Calculated properties

formula, system, theory, remark, energy of the transition state relative to the gas-phase reactant [eV]
AlH₃(N(CH₃)₃)* → AlH₃* + N(CH₃)₃* on Rh(111) precovered with 9.9 F per nm², lateral cell area: 1.01 nm², rev-vdW-DF2, this method missed its lab check on clean surfaces' barriers; any barrier to entering the layer is left out, -1.31
the reaction HI* → H* + I* on Mo(110) precovered with 3.6 PF3 per nm², 1.12 nm² cell, rev-vdW-DF2, this method missed its lab check on clean surfaces' barriers; any barrier to entering the layer is left out; the saddle is mainly another motion than the bond's breaking, -0.99